First-principles data

DFT-PBEsol predicts that the (001) surface of Fe3Ni2 (space group Immm) (19.7 Å film) has a density of states N(E) averaged over approximately EF ± 0.2 eV of 0.941 states/eV per atom, a degree of spin polarisation around EF of -45.97 % and a largest single-site spin moment (m_max) of 2.604 μ_B.
rigid-ion Morse (force field) gives the orthorhombic Zn2Mg3O5 (0 1 0) surface (space group Immm, No. 71) (6.4 Å film) a surface energy γ of 1.1 J/m^2.
DFT (LDA) gives the rhombohedral NbNaO3 (11-20) surface (space group R3c, No. 161) (8.2 Å film) an ionization potential (IP) of 7.2 eV.
SevenNet-l3i5 (machine-learned potential) predicts that rhombohedral CrTiC2 (space group R-3m, No. 166) (remark: without LO-TO splitting) has a maximum zone-center phonon frequency (no LO-TO splitting) of 641 cm^-1.
DFT-PBEsol predicts that MgPbF4 (space group P4/mmm) has an electron band mass of 0.91 m_e.
revPBE+D3(BJ) gives a C-for-N substitution (site 2 of 2) in β-Sn3N4 (1 in 16) a total spin magnetic moment of the cell of 1 μ_B and a largest single-site spin moment (m_max) of 0.854 μ_B.
PET-MAD-S 1.6 (machine-learned potential) predicts that the (001) surface of Zr2Ti3N5 (space group C2/m) (4.9 Å film) has a surface energy γ of 2.2 J/m^2.
r2SCAN+D4 predicts that the (100) surface of HgZn4Se4Te (space group Imm2) (6.3 Å film) has an electron affinity (EA) of 4.1 eV.
r2SCAN+rVV10 predicts that cubic Ni2GeO4 (space group Fd-3m, No. 227) has a calculated widest DOS gap near the Fermi level EF of 1.988 eV and a calculated HOMO-LUMO energy gap ΔEHL of 1.988 eV.
r2SCAN+D3(BJ) gives triclinic MnS2 (space group P-1, No. 2) a cell parameter a of 6.053 angstrom, a lattice parameter b of 6.158 angstrom, a unit-cell edge length c of 6.191 angstrom, a crystal density of 4.125 g/cm³, an average nearest-neighbour interatomic distance of 2.203 angstrom and an average layer spacing d_avg of 5.890 angstrom. In the lab, MnS2 (pyrite type (C2), Pa-3) shows a density of 3.465 g/cm³.
DFT-HSE06 gives the (110) surface of KNaH2 (space group P4/mmm) (12.8 Å film) a calculated smallest direct gap of 3.937 eV.
DFT-r2SCAN predicts that a neutral P-site vacancy in trigonal Al3PAs2 (space group P3m1, No. 156) (54-atom cell, from the pure elements) (remark: doubtful: it includes the strain energy of another functional's geometry) has an E_f of 4.8 eV.
AM05 predicts that an Au-for-Cu substitution (next to 6 Al and 4 Co) in orthorhombic Al2CuCo (space group Cmmm, No. 65) (1 in 9) (remark: doubtful: it includes the strain energy of another functional's geometry) has a substitutional energy of 0.2 eV.
DFT-PBEsol gives orthorhombic Hg4SeTeS2 (space group Pmm2, No. 25) an E_form of -0.2 eV per atom.
RPBE predicts that Ni has a net magnetic moment μ of 0.6 μB per atom. Experiment gives it a saturation moment per atom of 0.606 μB (extrapolated to 0 K).
DFT-PBEsol predicts that a free-standing 2D crystal of SnSiSTe3 has a cell parameter a of 3.764 angstrom, a lattice parameter b of 6.625 angstrom, an average nearest-neighbour interatomic distance of 2.557 angstrom, a thickness between the outermost atoms of 3.388 angstrom and an average distance from Te to its 3 nearest neighbors of 2.803 angstrom.
DFT-HSE06 predicts that orthorhombic AlIn2Sb2As (space group Imm2, No. 44) has a calculated E_gap of 0.8 eV.
PBE0@PBE predicts that the (110) surface of Rb2ClBr (space group P4/mmm) (11.6 Å film) has a calculated smallest direct gap of 5.771 eV.
rev-vdW-DF2 predicts that a free-standing 2D crystal of rhombohedral WS2 (1 layer) has a cleavage energy of 0.4 J/m^2.
DFT-PBE gives tetragonal GaAl3Sr (space group I-4m2, No. 119) a volume of 22 A^3/atom.
DFT-PBE predicts that the α-KBH4 (1 1 0) surface (space group F-43m, No. 216) (4.7 Å film) has an ionization potential (IP) of 6.7 eV.
DFT-PBE predicts that a Ge-for-Si substitution in hexagonal TaSi2 (16.7% Ge) has a density of states N(E) averaged over approximately EF ± 0.4 eV of 0.304 states/eV per atom.
r2SCAN+D4 predicts that a free-standing 2D crystal of monoclinic Sb4S3SeTe2 (space group Pm, No. 6) (2 layers) (remark: doubtful) has an ionization potential (IP) of 5.0 eV.
AM05 gives the trigonal Mo2Nb (10-10) surface (space group P-3m1, No. 164) (10.5 Å film) (remark: doubtful: the cells may differ in a second way, such as a distortion that only some of them made, so their differences needn't come from the stated change) a density of states N(E) averaged over approximately EF ± 0.2 eV of 1.053 states/eV per atom.
PET-OMAD-S (machine-learned potential) predicts that monoclinic AlYScN3 (space group Cc, No. 9) has an incompressibility of 145 GPa.
DFT (LDA) predicts that a sheet of TiSTe (space group P3m1) (2 layers) has a density of states N(E) averaged over approximately EF ± 0.2 eV of 0.458 states/eV per atom.
DFT-PBE predicts that the trigonal Bi2NiPd (11-20) surface (space group P-3m1, No. 164) (6.4 Å film) has a surface energy γ of 0.8 J/m^2.
DFT-PBE predicts that cubic Mo7In (space group Im-3m, No. 229) has a volume of 16 A^3/atom.
DFT-PBE gives tetragonal ZnCa4O5 (space group I4/m, No. 87) a volume of 13 A^3/atom.
r2SCAN+D3(BJ) gives the (010) surface of MgZnO2 (space group C2/m) (4.5 Å film) a surface energy γ of 2.5 J/m^2.
DFT-PBE gives the orthorhombic NbTiO4 (1 0 0) surface (space group Cmmm, No. 65) (9.9 Å film) a WF of 4.9 eV.
DFT-PBEsol predicts that the θ-Al2O3 (1 1 0) surface (space group C2/m, No. 12) (8.6 Å film) has an ionization potential (IP) of 6.6 eV.